Computed values

When Hf2Cu2GeSiBiSb (I212121) is calculated with HSE06 (remark: doubtful: it includes the strain energy of another functional's geometry), the energy of mixing from Hf2Cu2GeSiSb2 and Hf2Cu2GeSiBi2 in the P-4m2 structure is 4.100 meV/atom.